DFT results

Formula & Symmetry & Method & Electronic density of states near the Fermi level (within about 0.4 eV) [states/eV per atom] \\
\hline
Au3Sn2Sr & C2/m & r²SCAN+SOC & 0.303 \\